DFT results

Q: What does DFT-r2SCAN give for Ba2RuH6 in No. 225?
A: The decomposition energy per H2 released is 2.00 eV per molecule and the first-step weight loss due to H2 release is 1.58 %.

Task: estimate the DFT-r2SCAN result for KMgH3 in No. 221.
Answer: decomposition energy per H2 released 1.13 eV per molecule and first-step weight loss due to H2 release 0.76 %

Task: estimate the DFT-r2SCAN result for β-AlH3.
Answer: decomposition energy per H2 released 0.16 eV per molecule and first-step weight loss due to H2 release 10.08 %

Q: What does DFT-r2SCAN give for K2LiAlH6 in No. 166?
A: The decomposition energy per H2 released is 1.05 eV per molecule and the first-step weight loss due to H2 release is 3.13 %.

Task: estimate the DFT-r2SCAN result for KSrAlH6 in No. 216 (remark: the crystal is unstable).
Answer: decomposition energy per H2 released 0.68 eV per molecule

Task: estimate the DFT-r2SCAN result for NaGaH3 in No. 14.
Answer: decomposition energy per H2 released 0.24 eV per molecule and first-step weight loss due to H2 release 2.37 %